1. β-Ga$_2$O$_3$, Co on the Ga site, Ga site surrounded by 6 O atoms averaging 2.00 Å away, m$_{tot}$(q = 0) = 2 μB, m$_{tot}$(q = -1) = 3 μB, q = 0 not in its ground-state configuration: HSE06 (remark: a lower electronic state was found; the host also self-traps holes; such barriers missed their lab check, and real ones can be far lower) Marcus capture barrier (hole capture at charge -1) 0.20 eV
2. diamond cubic Si, Sb on a lattice site adjacent to Te on a lattice site, spin magnetic moments of 0 and 1 μB in charge states +1 and 0, respectively: HSE06 (remark: it has rearranged away from the named sites; depends on the cell's size; such barriers missed their lab check, and real ones can be far lower) Marcus capture barrier (electron capture at charge +1) 0.02 eV
3. zinc-blende SiGe [F-43m], Cd on Si's site, an ordered alloy, net spin 1 μB at charge -1 and 0 μB at charge -2: r2SCAN (remark: less sure for a partly filled level; from an extrapolated curve; such barriers missed their lab check, and real ones can be far lower) Marcus capture barrier (electron capture at charge -1) 0.50 eV, Marcus capture barrier (hole capture at charge -2) 0.77 eV
4. m-HfO$_2$, Sn on the Hf site adjacent to the H interstitial, spin magnetic moments of 0 and 1 μB in charge states +1 and 0, respectively: HISS (remark: one charge is never the lowest (negative U); such barriers missed their lab check, and real ones can be far lower) Marcus capture barrier (electron capture at charge +1) 0.00 eV
5. zinc blende AlAs, Al-on-As antisite defect, spin magnetic moments of 2 and 1 μB in charge states 0 and -1, respectively: HISS (remark: such barriers missed their lab check, and real ones can be far lower) Marcus capture barrier (electron capture at charge 0) 0.36 eV, Marcus capture barrier (hole capture at charge -1) 0.87 eV
6. 3C-SiC [F-43m], Mn on Si's site, net spin 2 μB at charge +1 and 3 μB at charge 0: HSE06 (remark: the carrier changes its orbital on the way; such barriers missed their lab check, and real ones can be far lower) Marcus capture barrier (electron capture at charge +1) 0.34 eV, classical capture barrier from the configuration-coordinate curves (hole capture at charge 0) 0.64 eV, Marcus capture barrier (hole capture at charge 0) 0.40 eV
7. cubic GaAs, As-on-Ga antisite defect adjacent to a missing Ga atom, spin magnetic moments of 2 and 1 μB in charge states +1 and 0, respectively: DD-r²SCAN (remark: the same atoms are lower as another defect; the spin is unsure; the carrier changes its orbital on the way; from an extrapolated curve; such barriers missed their lab check, and real ones can be far lower) Marcus capture barrier (electron capture at charge +1) 2.24 eV, classical capture barrier from the configuration-coordinate curves (hole capture at charge 0) 0.00 eV, Marcus capture barrier (hole capture at charge 0) 0.00 eV